{"formula": "tetragonal rutile-type tin(IV) oxide", "case": "(001) biaxial strain, ε_∥ = +3%", "xc": "HSE06@PBE", "computed largest spacing between adjacent energy levels near the Fermi level [eV]": 2.212, "computed energy gap between occupied and unoccupied states [eV]": 2.212, "experiment": "unstrained SnO2 (rutile, P42/mnm): band gap 3.5 eV"}
{"formula": "ordered In0.25Ga0.75Te0.25Se0.75", "sg": "P3m1, no. 156", "case": "Al-on-Ga substitution (Al_Ga) (next to 1 Ga and 3 Se), 1 of 12 replaced", "xc": "r2SCAN+rVV10", "computed largest spacing between adjacent energy levels near the Fermi level [eV]": 0.791, "computed energy gap between occupied and unoccupied states [eV]": 0.791}
{"formula": "SnSiO4", "sg": "C2221", "case": "neutral O interstitial, 24-atom cell", "xc": "HSE06@PBE", "computed largest spacing between adjacent energy levels near the Fermi level [eV]": 4.406, "computed energy gap between occupied and unoccupied states [eV]": 4.406}
{"formula": "ordered MoS0.75SeTe0.25", "sg": "Pm, no. 6", "case": "neutral Te-on-Se antisite defect (Te_Se) (site 1 of 4), supercell of 24 atoms", "xc": "DFT-LDA", "computed largest spacing between adjacent energy levels near the Fermi level [eV]": 0.538, "computed energy gap between occupied and unoccupied states [eV]": 0.538}